Formula; Symmetry; Theory; Calculated band gap E_g [eV]
Y₃Pd₂In₃; P6̄2m; HSEsol; 0.00
U₂Ta; P6/mmm; GGA-PBEsol; 0.00
Ba2CdN2; I4/mmm; r²SCAN; 0.62
YLiO₂; P6₃/mmc; HSE; 4.90